Computed values

r2SCAN+rVV10 gives Zr2SSe2Te (P3m1, No. 156) ([1-100] axis strained by +2%, remaining dimensions unchanged) a DOS near E_F (about ±0.4 eV) of 0.319 states/eV per atom.
LDA predicts that NiMgS2 (Fd-3m, No. 227) has a cell volume per atom of 14.6 Å^3/atom.
HSEsol predicts that CsKF2 (P4/mmm) has a calculated VBM–CBM gap of 6.87 eV.
r²SCAN predicts that KMn3F7 (Imma) has a highest spin moment of any atom of 4.620 μ_B.